Simulation summary

Al3GaN2P2 [P3m1] by DFT-PBEsol (remark: doubtful: the cell and its end members may not have kept one structure) -> E_mix (ref. Al2NP and Ga2NP, both P3m1) 33.01 meV/atom
AlGaNP [P3m1, no. 156] by DFT-PBEsol (remark: doubtful: the cell and its end members may not have kept one structure) -> E_mix (ref. Al2NP and Ga2NP, both P3m1) 62.77 meV/atom